{"formula": "SnLa₂TiO₆", "sg": "R-3", "xc": "DFT-PBEsol", "E_form [eV/atom]": -2.9}
{"formula": "SrAl₆HfO₁₂", "sg": "C2", "xc": "DFT-PBE", "E_form [eV/atom]": -3.0}
{"formula": "HgZnSe₂", "sg": "P3m1", "xc": "MACE-MPA-0+D3(BJ) (machine-learned potential)", "E_form [eV/atom]": -0.4}
{"formula": "ZrWO₅", "sg": "Pm", "xc": "LAK", "remark": "doubtful: it includes the strain energy of another functional's geometry", "E_form [eV/atom]": -2.9}